- Rb3PmHo2Se6 [C2/m]: r²SCAN+rVV10 shortest Ho–Se distance 2.87 Å, shortest Pm–Se distance 2.94 Å, shortest Rb–Se distance 3.37 Å
- RbLi2As [Pmmn]: r²SCAN+rVV10 shortest Li–As distance 2.60 Å, shortest Rb–Li distance 3.41 Å